Simulation summary

compound  symmetry  system  theory  remark  (6+/4+) charge transition level above the VBM [eV]  (6+/4+) charge transition level below the CBM [eV]
monoclinic ZrO2  P21/c  N on O's site next to N on O's site  HSE  N_O–N_O(+6) may not be converged  0.65  4.56